Computed values

Formula & Space group & Functional & Result \\
\hline
BaIn6Pt4 & P-6m2 & r²SCAN & DOS at the Fermi level (SOC included) 0.34 per eV per atom \\
Al8FeIr2 & Immm & r²SCAN & DOS at the Fermi level (SOC included) 0.18 per eV per atom; SOC-corrected cohesive energy 4.75 eV per atom \\
Ag2Au8Sc & C2/m & r²SCAN & DOS at the Fermi level (SOC included) 0.29 per eV per atom \\
AuCuSe2Te2 & P2/c & r²SCAN & DOS at the Fermi level (SOC included) 0.03 per eV per atom \\